Computed values

Fr4Au4Se3S (Imm2) was studied in r2SCAN, where its density equals 7.106 g/cm^3, its average nearest-neighbor distance equals 2.824 angstrom, its length of lattice vector a equals 7.360 angstrom, its b-axis length equals 14.11 angstrom, its lattice constant c equals 8.775 angstrom and its average nearest-neighbor distance around Se (CN = 2) equals 2.437 angstrom.